r²SCAN+rVV10 run on SbBO3 [P-1], 121Sb Mössbauer spectrum finished: isomer shift against InSb (Sb) = -4.87 mm/s, quadrupole coupling (Sb) = 15.70 mm/s, field gradient Vzz (Sb) = -35.8 ×10²¹ V/m², field gradient's asymmetry (Sb) = 0.14
r²SCAN run on Ag7Sb [Fm-3m], 121Sb Mössbauer spectrum finished: isomer shift against InSb (Sb) = -1.58 mm/s, quadrupole coupling (Sb) = 0.00 mm/s
r²SCAN+rVV10 run on L11 AgSbTe2, 121Sb Mössbauer spectrum finished: isomer shift against InSb (Sb) = -5.97 mm/s, quadrupole coupling (Sb) = 0.07 mm/s, field gradient Vzz (Sb) = -0.152 ×10²¹ V/m², field gradient's asymmetry (Sb) = 0.00
r²SCAN run on Au8Ag4Sb [Pmm2], 121Sb Mössbauer spectrum finished: isomer shift against InSb (Sb) = -2.70 mm/s, quadrupole coupling (Sb) = 2.37 mm/s, field gradient Vzz (Sb) = -5.40 ×10²¹ V/m², field gradient's asymmetry (Sb) = 0.12
r²SCAN+rVV10 run on SrTlSbI6 [P312], 121Sb Mössbauer spectrum finished: isomer shift against InSb (Sb) = -8.45 mm/s, quadrupole coupling (Sb) = 0.01 mm/s, field gradient Vzz (Sb) = -0.016 ×10²¹ V/m², field gradient's asymmetry (Sb) = 0.00
r²SCAN+rVV10 run on Ba7SbS5 [Cmcm], 121Sb Mössbauer spectrum finished: isomer shift against InSb (Sb) = 1.03 mm/s, quadrupole coupling (Sb) = 5.93 mm/s, field gradient Vzz (Sb) = -13.5 ×10²¹ V/m², field gradient's asymmetry (Sb) = 0.41
r²SCAN run on AgSbF6 [P4_2/mcm], 121Sb Mössbauer spectrum finished: isomer shift against InSb (Sb) = 9.72 mm/s, quadrupole coupling (Sb) = -0.69 mm/s, field gradient Vzz (Sb) = 1.58 ×10²¹ V/m², field gradient's asymmetry (Sb) = 0.45
r²SCAN run on testibiopalladite (PdSbTe), 121Sb Mössbauer spectrum finished: isomer shift against InSb (Sb) = -2.42 mm/s, quadrupole coupling (Sb) = -9.34 mm/s, field gradient Vzz (Sb) = 21.3 ×10²¹ V/m², field gradient's asymmetry (Sb) = 0.00